{"formula": "Al3 Ga2 In1 S1 Se5", "sg": "Cm, #8", "xc": "DFT-LDA", "remark": "doubtful: it includes the strain energy of another functional's geometry", "enthalpy of mixing ΔH_mix from the Cm end members InGa5Se5S and InAl5Se5S [meV/atom]": -15.36}